DFT results

Task: estimate the r²SCAN result for substitutional iron on the aluminum site in AlNiRh2 [No. 123] (1 in 8).
Answer: density of states within about 0.4 eV of the Fermi energy 0.726 states/eV per atom, spin polarization P close to the Fermi level -23.05 %, cell spin magnetic moment 18.15 μ_B and maximum local spin moment 3.386 μ_B